Calculated properties

GaGeO3 (P-31m, No. 162), (0001) slab, terminated by Ge over 3 O
functional: r²SCAN
isotropic surface stress f (tensile positive): -0.6 N/m

Mn3As (Cmcm, No. 63), (001) slab, terminated by Mn3As over Mn3As
functional: r²SCAN
isotropic surface stress f (tensile positive): 1.0 N/m

YbNi2Ge2 (I4/mmm, No. 139), (001) slab, terminated by a half-occupied layer of Yb over Ge
functional: r²SCAN
isotropic surface stress f (tensile positive): 0.6 N/m

La2NiSb (Pnma, No. 62), (101) slab, terminated by Sb over La
functional: r2SCAN+rVV10
isotropic surface stress f (tensile positive): 0.5 N/m

Dy3CuGeS7 (P63, No. 173), (10-10) slab, terminated by S over S and Dy
functional: r²SCAN
remark: 4f levels left out
isotropic surface stress f (tensile positive): 1.1 N/m

CoIr (I41/amd), (001) surface, ending in CoIr over CoIr
functional: r²SCAN
isotropic surface stress f (tensile positive): 2.9 N/m

NbWB3 (Cmcm, No. 63), (110) slab, terminated by Nb over W
functional: r²SCAN
isotropic surface stress f (tensile positive): 3.2 N/m

CrPSe3S (C2/m, No. 12), (11-1) slab, terminated by Se over Se, P and Cr
functional: r2SCAN+rVV10
isotropic surface stress f (tensile positive): 0.3 N/m

VRuAs (F-43m, No. 216), (110) slab, terminated by VRuAs over VRuAs
functional: r²SCAN
isotropic surface stress f (tensile positive): 2.7 N/m

Ba8IrO2 (C2/m, No. 12), (010) slab, terminated by 2 Ba over Ba4IrO2
functional: r2SCAN+rVV10
isotropic surface stress f (tensile positive): 0.2 N/m

Y3MgAgAu2Ga2 (Amm2, No. 38), (010) slab, terminated by a half-occupied layer of YMgAg over Ga
functional: r²SCAN
isotropic surface stress f (tensile positive): 1.2 N/m

MgIr3Ga2 (P4/mmm, No. 123), (001) slab, terminated by a half-occupied layer of Ir over Ga
functional: r²SCAN
isotropic surface stress f (tensile positive): 1.3 N/m

Cs2ReO3Cl3 (Pnma, No. 62), (001) slab, terminated by CsOCl2 over Cs
functional: r2SCAN+rVV10
isotropic surface stress f (tensile positive): 0.0 N/m

AgCu2O2(SO4)2 (C2/m), (001) surface, ending in half a plane of AgO2 over S
functional: r²SCAN
isotropic surface stress f (tensile positive): -0.2 N/m

Bi2AsS2 (C2/m), (20-1) surface, ending in Bi over S
functional: r2SCAN+rVV10
isotropic surface stress f (tensile positive): 0.0 N/m

beta-KBH4, (110) slab, terminated by 2 H over KB
functional: r²SCAN
isotropic surface stress f (tensile positive): 0.3 N/m

HfTi2C2 (R-3m, No. 166), (01-12) slab, terminated by Ti over C
functional: r²SCAN
isotropic surface stress f (tensile positive): 1.8 N/m

La3ZnN (R-3c, No. 167), (10-11) slab, terminated by a half-occupied layer of N over La
functional: r2SCAN+rVV10
isotropic surface stress f (tensile positive): 0.8 N/m

HgGeS (Pmmn, No. 59), (013) slab, terminated by S over Hg
functional: r2SCAN+rVV10
isotropic surface stress f (tensile positive): 0.2 N/m

BaZnGe (P63/mmc), (0001) surface, ending in half a plane of Ba over ZnGe
functional: r²SCAN
isotropic surface stress f (tensile positive): 0.2 N/m

YPd (Cmcm, No. 63), (110) slab, terminated by Pd over Y
functional: r²SCAN
isotropic surface stress f (tensile positive): 0.9 N/m

Ag3O (P-31m, No. 162), (10-11) slab, terminated by Ag over O
functional: r²SCAN
isotropic surface stress f (tensile positive): 1.3 N/m

BaSn2Sb2 (R-3m, No. 166), (10-11) slab, terminated by a half-occupied layer of Ba over Sn
functional: r2SCAN+rVV10
isotropic surface stress f (tensile positive): 0.4 N/m

beta-V2O5, (10-2) slab, terminated by a half-occupied layer of O over O (out of VO), O, V, V (out of VO), a half-occupied layer of O and O
functional: r2SCAN+rVV10
isotropic surface stress f (tensile positive): 0.5 N/m

LuIr3B2 (P6/mmm, No. 191), (11-21) slab, terminated by a half-occupied layer of Ir over LuIr2B2
functional: r²SCAN
isotropic surface stress f (tensile positive): 4.7 N/m

Sr3Si4P6 (P21/m), (011) surface, ending in Sr over Sr and SiP2
functional: r²SCAN
isotropic surface stress f (tensile positive): 0.0 N/m

Bi3Te4 (R-3m, No. 166), (10-11) slab, terminated by Te over Bi, Te and Bi
functional: r2SCAN+rVV10
isotropic surface stress f (tensile positive): 0.7 N/m

PrPdSn (P-62m), (10-10) surface, ending in Pr over Pd
functional: r²SCAN
isotropic surface stress f (tensile positive): 1.2 N/m

ordered Ba0.25Sr0.5Ca0.25 (Fm-3m, No. 225), (110) slab, terminated by BaSr2Ca over BaSr2Ca
functional: r²SCAN
isotropic surface stress f (tensile positive): -0.1 N/m

antiperovskite Sc3AlC, (111) slab, terminated by a half-occupied layer of C over Sc3Al
functional: r²SCAN
isotropic surface stress f (tensile positive): -0.1 N/m

chalcopyrite ZnSnN2 (I-42d, No. 122), (101) slab, terminated by a half-occupied layer of N over Zn, N and Sn
functional: r²SCAN
isotropic surface stress f (tensile positive): 0.4 N/m

Pt7Zn12 (Pbam, No. 55), (100) slab, terminated by a half-occupied layer of Zn over Zn, Zn, 3 Zn, 2 Pt, 3 Pt, 2 Pt, 3 Zn, Zn, Zn and 2 Zn
functional: r²SCAN
isotropic surface stress f (tensile positive): 2.7 N/m